According to DD-RSH-CAM, the palladium interstitial in MgO (remark: a lower state may be missing; this method missed its lab check) has a highest stable charge of 3 e. According to r²SCAN+rVV10//rev-vdW-DF2, CH₃CH₂CH₃_ads → CH₃CHCH₃_ads + H_ads on aluminum-terminated Al₃Ti(110) (remark: not checked against measurements) has a reaction energy (each species adsorbed separately) of 0.60 eV. At the B2GP-PLYP-D3(BJ)//ωB97X-D3(BJ) level, the gas-phase dissociation HfCl3(OiPr) → HfCl3 + OiPr (remark: not checked against measurements) shows a bond dissociation energy at 0 K of 5.61 eV. According to ωB97M-V//ωB97X-D3(BJ), gaseous ZnEt2(OMe2) (name: (dimethyl ether)diethylzinc) has a C 2p share of the orbital emptied by vertical ionization of 79 %, a H 1s share of the orbital emptied by vertical ionization of 10 %, a C 2s share of the orbital emptied by vertical ionization of 6 %, a share of the orbital emptied by vertical ionization that lies outside the free atoms' occupied shells of 5 % and a root-mean-square radius of the orbital emptied by vertical ionization of 2.3 Å. At the ωB97M-V//ωB97X-D3(BJ) level, the gas-phase dissociation FCO → CO + F (remark: not checked against measurements) shows a bond dissociation energy at 0 K of 1.47 eV. According to r²SCAN, O on N's site next to Si on Al's site in wurtzite AlN (space group P63mc) (in its lowest form at each charge) (remark: the pair may not be bound; its two charges lie on unlike sites or axes; not checked against measurements) has a transition level above valence band (+2/0) of 3.26 eV, a pressure coefficient of the transition level's height above the valence band (+2/0) of 16 meV/GPa and a pressure coefficient of the transition level's depth below the conduction band (+2/0) of 26 meV/GPa. At the transition-state theory on rev-vdW-DF2//r²SCAN+rVV10 level, the reaction [C4H9S]* + Hf(NMe2)4 → NMe2* + [C4H9S]Hf(NMe2)3 (Hf(NMe2)4 = tetrakis(dimethylamido)hafnium) at a full inhibitor layer of butanethiol (bound by BuSH + OH* → C4H9S* + H2O; 3.0 per nm²) on hydroxylated m-ZrO₂(1̄11) with 4.5 bridging OH/nm² (supercell area 1.33 nm², p_gas = 10 Pa) (remark: not checked against measurements; in the adsorbed product the ligand only bridges to the surface; no saddle was found; the products lie above the transition state; with estimated vibrations) shows a log10 of the net rate per site in s⁻¹, ignoring competing reactions (150 °C) of -6.0, a log10 of the net rate per site in s⁻¹, ignoring competing reactions (250 °C) of -6.3 and a log10 of the net rate per site in s⁻¹, ignoring competing reactions (350 °C) of -6.5. At the HSE06 ΔSCF level, an As atom (bonded to 2 Ga at 2.48 Å and 2 In at 2.63 to 2.70 Å; 3.6 Å from the defect's centre; 4.0 Å into the In0.5Ga0.5As from the interface) at O on As's site with added H (charge 0; 4.4 Å into the In0.5Ga0.5As from the interface) in a stack of Al2O3 on As-terminated In0.5Ga0.5As(001) (remark: atoms' shifts narrowly missed their lab check; one small model of the interface; the alloy is an ordered stand-in) shows a core-level As 3d binding-energy shift (relative to the mean line inside the In0.5Ga0.5As without the defect) of 0.01 eV. According to r²SCAN+rVV10, monolayer NbOCl₂ in the NbOI₂ structure (in a form with no polar shift, on the polar form's lattice) (remark: not checked against measurements) has an energy relative to the polar form of 36.99 meV per 8-atom cell. At the r²SCAN+rVV10//rev-vdW-DF2 level, MoOCl₃ on the Si-terminated (110) surface of Mo₅Si₃ (remark: the same calculation in rev-vdW-DF2 missed its lab check on binding energies; a bond is so stretched that an adsorbate may be little more than its pieces) shows a harmonic free energy of adsorption at 10 Pa (200 °C) of -2.01 eV, a harmonic free energy of adsorption at 10 Pa (300 °C) of -1.69 eV and a harmonic free energy of adsorption at 10 Pa (400 °C) of -1.38 eV. According to transition-state theory on optB88-vdW//r²SCAN+rVV10, Mo(CO)6 adsorbed on a full inhibitor layer of 1-octanethiol (bound by OctSH + OH* → C8H17S* + H2O; 4.5 per nm²), less one molecule per cell, on a-Al₂O₃ slab with 7.2 surface OH per nm² (supercell area 1.11 nm², p_gas = 10 Pa) (remark: not checked against measurements; one patch of a glass that a learned potential made; the slab has a lower form; with estimated vibrations) has a log10 of the equilibrium fractional coverage by the intact molecule, ignoring reactions (250 °C) of -7.5. According to r²SCAN, Ce-substituted Pca2₁ ZrO₂, 6.25% of cation sites ((001) thin film under -1% epitaxial strain, equal biaxial, one Zr₃₀Ce₂O₆₄ SQS supercell, single-domain, Cartesian 1 along the longest lattice vector of the polar cell, 3 along +P with fluorite as the zero of polarization) (remark: not checked against measurements) has a piezoelectric constant e33 of -1.22 C/m², a piezoelectric constant e31 of -1.36 C/m², a piezoelectric constant e32 of -1.86 C/m², a piezoelectric constant e15 of -0.14 C/m² and a piezoelectric constant e24 of 0.80 C/m². According to r²SCAN+rVV10, a T-phase (P4mm) BaTiO₃ (001) layer between two grounded Rh (001) contacts (16 cation planes thick, ending in TiO2 below and BaO above, fcc Rh strained to fit the film, abrupt single-domain model, polarized toward the top interface, at the interface that the polarization points away from) (remark: not checked against measurements) has an areal density of contacts from the film's O to the electrode's Rh of 12.7 per nm², a shortest length of contacts from the film's O to the electrode's Rh of 2.04 Å, a mean length of contacts from the film's O to the electrode's Rh of 2.04 Å, an areal density of contacts from the film's Ti to the electrode's Rh of 25.4 per nm², a shortest length of contacts from the film's Ti to the electrode's Rh of 2.90 Å and a mean length of contacts from the film's Ti to the electrode's Rh of 2.91 Å. According to HSE06, a Si dangling bond (backed by two O and one Ge) with added F near the interface of SiO2 on Ge(001) (in the amorphous SiO₂, 1.1 Å away from interface 2) (remark: one site in one model; a nearby site is lower; a lower state of another sort isn't counted; the site was built around H, so may be tight; a lower structure may be missing; not checked against measurements) has a binding energy (positive if bound) relative to a free F atom (charge 0 before and after) of 6.42 eV. At the r²SCAN level, a substitutional arsenic impurity at the indium site in InP (minimum-energy configuration at every charge state) shows an isotropic principal value of the elastic dipole (positive if it expands the crystal) (charge 0) of 0.3 eV. According to B2GP-PLYP-D3(BJ)//ωB97X-D3(BJ), the F-loss channel forming IrF₂(NH₂)⁻ in DEA to gaseous IrF₃(NH₂) (remark: not checked against measurements) has a thermochemical threshold energy at 0 K of 1.48 eV. At the CCSD(T)//ωB97X-D3(BJ) level, gaseous SeH(tBu) (name: (tert-butyl)hydridoselenium) (remark: not checked against measurements) shows an adiabatic ionization energy of 8.58 eV. According to PBEsol, the band of the antisymmetric Hf-O stretch of O bonded to two Hf (mixed with the skeletal bend at Hf bonded to seven O; one mode per cell) at the reacting site before the step (O)2HfCl2* + H2O → (O)2HfCl(OH)* + HCl (earlier: HfCl4 binds at O-H and loses Cl as HCl, then the grafted group loses Cl as HCl to another O-H) on hydroxylated monoclinic HfO₂(1̄11) slab carrying 2.3 bridging and 2.3 terminal OH groups per square nanometer (1.3 nm² surface cell) has a mean length of the stretching bonds of 1.916 Å. At the PBE0-D3(BJ) level, gaseous AsH2(NHMe) shows a shortest As-H distance (centre to ligand) of 1.522 Å, a longest As-H distance (centre to ligand) of 1.539 Å, a As-N distance (centre to ligand) of 1.844 Å, an intrinsic atomic orbital charge on the central As of 0.37 e and a Bader charge on the central As of 1.05 e. According to HSE06 on r²SCAN geometries, an O atom (bonded to 2 In and 2 Zn; 3.97 Å from the defect) at an O vacancy holding one H (charge +1; as H on metal; the missing O was bonded to 3 In and 1 Zn; nearest metals In at 2.0 Å, In at 2.3 Å, In at 2.5 Å, Zn at 2.6 Å and Zn at 2.6 Å) in amorphous oxide of In and Zn in the atomic ratio 1:1 (remark: such values missed their lab check; a learned potential made the glass) has a quadrupole coupling C_Q of ¹⁷O of 2.89 MHz. According to CCSD(T)//ωB97X-D3(BJ), the gas-phase dissociative electron attachment e⁻ + BH2(CO) → BH(CO)⁻ + H (remark: not checked against measurements) has a thermochemical threshold energy at 0 K of 2.71 eV. At the HSE06 level, a C vacancy near the SiO₂-covered polar faces of 4H-SiC (1.3 Å deep in 4H-SiC from interface 1, SiO₂ on the (0001) Si face, 4-fold Si-coordinated site) (remark: one site in one model; includes a wider rearrangement of the stack; this method missed its lab check; includes rebonding) shows a mass-weighted displacement ΔQ between the charge states (0/-2) of 10.9 amu^½ Å. At the transition-state theory on r²SCAN+rVV10 level, the reaction IiPr → C9H15N2* + H* (by C-H scission; IiPr = 1,3-diisopropylimidazol-2-ylidene) on clean Mo(110) surface (supercell area 1.12 nm², p_gas = 10 Pa) (remark: this method missed its lab check on sticking probabilities) shows a Arrhenius activation energy of the reaction from the adsorbed state (250 °C) of 0.63 eV, a log10 of the prefactor of the reaction from the adsorbed state in s⁻¹ (250 °C) of 12.4, a log10 of the rate constant of the reaction from the adsorbed state in s⁻¹ (250 °C) of 6.3, a log10 of the reverse rate constant in s⁻¹ (250 °C) of 1.4 and a log10 of the reaction probability per collision (250 °C) of 0.0. According to r²SCAN+rVV10, the ligand transfer F* + SiCl2(CH3)2 → Cl* + SiFCl(CH3)2, which hands Cl to the added Hf atom (originally bonded to 6 F) on HfF4(100) with one added HfF4 unit (1.52 nm² cell) has a Bader charge of the reacting Hf atom at the transition state of 2.86 e, a Bader charge of the reacting F atom at the transition state of -0.80 e, a Bader charge of the reacting Si atom at the transition state of 2.93 e and a Bader charge of the reacting Cl atom at the transition state of -0.66 e. According to LAK + Boltzmann transport, Si-terminated fluorite NiSi2(111) roughened by a compact island of about half a monolayer of its own atoms (as-cut d12 = 0.78 Å, second layer (Ni), 151 Å² surface cell) (remark: the same calculation in r2SCAN missed its lab check on pure metals) has a diffuseness 1 - p of electron scattering (share of drift momentum lost, 0 if specular) of 0.729 and an added resistivity times thickness per surface of a thick film of 22.84 μΩ cm nm. According to rev-vdW-DF2, atomic H adsorbed on Al/Ni-terminated NiAl(110) precovered with 0.6 Ni(Cp) per nm² (supercell area of 1.64 nm²) (remark: this method missed its lab check on clean surfaces) has a formation energy (against H2(g)) of -0.35 eV. According to RPBE, Mg₂Ni₃P (space group R3̄m, no. 166) (remark: not checked against measurements) has an electron-phonon coupling constant λ of 0.363, a transport electron-phonon coupling constant λ_tr (along a) of 0.375, a transport electron-phonon coupling constant λ_tr (along c) of 0.460 and a logarithmic average phonon energy ω_log of 20.9 meV. According to r²SCAN on HSE06 geometries, the carbon self-interstitial in 3C-SiC (3C polytype, charge 0, spin 1, about D2d symmetry, nucleus: Si with 4 C at 1.88 to 1.90 Å, 3.05 Å from the atom with the most spin, mean of 4 alike) has a net spin on the atom (in its Voronoi cell) of 0.001 electrons. According to transition-state theory on r²SCAN+rVV10, the reaction [C2H3O2]* + Hf(NMe2)4 → NMe2* + [C2H3O2]Hf(NMe2)3 (Hf(NMe2)4 = tetrakis(dimethylamido)hafnium) at a full inhibitor layer of acetic acid (bound by AcOH + OH* → C2H3O2* + H2O; 3.4 per nm²), less one molecule per cell, on W native oxide, modeled as a-WO₃ with 4.1 OH/nm² (supercell area 1.46 nm², p_gas = 10 Pa) (remark: not checked against measurements; from a constrained structure, not a true saddle; may be too low, as electrons probably enter the slab's coarsely sampled conduction band; one patch of a glass that a learned potential made; with estimated vibrations) has a log10 of the net rate per site in s⁻¹, ignoring competing reactions (150 °C) of -6.9, a log10 of the net rate per site in s⁻¹, ignoring competing reactions (250 °C) of -6.5 and a log10 of the net rate per site in s⁻¹, ignoring competing reactions (350 °C) of -6.3. According to CCSD(T)//ωB97X-D3(BJ), the gas-phase dissociative electron attachment e⁻ + NiCl(NH2) → NiCl + NH2⁻ (remark: not checked against measurements) has a thermochemical threshold energy at 0 K of 2.57 eV. According to CCSD(T)//ωB97X-D3(BJ), Cl atom loss from gaseous RhCl₂Br to form RhClBr (remark: not checked against measurements; a ground state's spin is unsure) has a bond dissociation energy at 0 K of 2.19 eV. According to RPBE ΔSCF on r²SCAN+rVV10 geometries, a surface Ir atom (bonded to 9 Ir, and to N of the adsorbate; 0.1 Å above the adsorbate-free surface's top heavy atom; one of 2 alike) beside the adsorbed product of the step Hf(NMe2)4 → Hf(NMe2)3* + NMe2* on clean Ir(111) surface (surface coverage 0.98 nm⁻²) (remark: its lab check passed, but had no case like this; the product may have lower forms) has a core-level Ir 4f7/2 binding energy (from the Fermi level, calibrated to one measured line) of 60.53 eV and a core-level Ir 4f7/2 binding-energy shift (relative to the substrate's own line) of -0.28 eV.